Computed values

Within RPBE, Al diffusion along the coincidence interface of Cu(111) with C-terminated 3C-SiC(-1-1-1) (matched at 13:9 surface cells, rotated by 13.9°, SiC strained by -1.4% and -1.4%) (remark: the same calculation in r2SCAN missed its lab check; an idealized interface) is found to have an Ea along [1̄01], with any defect formation energy included of 0.87 eV, an Ea along [12̄1], with any defect formation energy included of 0.87 eV, an activation energy difference relative to bulk diffusion, along the easiest direction of -0.76 eV and an activation energy in the easiest direction minus the bulk value, plus the segregation energy of -1.03 eV.

Si3Ge (P-4m2) with P on 2.08% of the Si sites (7.5×10²⁰ cm⁻³) (ordered alloy, periodic array of neutral dopants, site beside 4 Si, at the undoped r2SCAN lattice, site symmetry -42m, no spin-orbit coupling) was studied in r2SCAN (remark: the same calculation in HSE06 missed its lab check; another form is close in energy, and other methods may prefer it), where its c-axis optical effective mass of the undoped host at the same electron density in the rigid-band approximation equals 0.426 m0 and its optical mass tensor component normal to c for undoped host bands rigidly filled to the same electron density equals 0.453 m0.

CaAu₂Ge₂ [I4/mmm] (r2SCAN structure) was studied in LAK, where its mean Fermi velocity vF equals 10.0 ×10⁵ m/s.

Within r²SCAN+rVV10//rev-vdW-DF2, SiI2OC(CH3)(CHC(CH3)(O)) adsorbed on Si-terminated MnP-type RhSi(011) (axes b < a < c) (remark: the same calculation in rev-vdW-DF2 missed its lab check) is found to have a formation energy relative to CH₄(g), H₂O(g), SiH₄(g), HI(g) and H₂(g) of 0.39 eV.